Calculated properties

compound & symmetry & functional & magnetic moment [μB/atom] \\
\hline
theophrastite (nickel hydroxide) & - & r2SCAN+U+rVV10 & 0.00 \\
LuHg$_2$ & P6/mmm & r2SCAN & 0.00 \\
europium digermanide & P$\bar{3}$m1 & PBE & 2.31 \\
RhIrAl$_2$ & P4/mmm & r2SCAN & 0.00 \\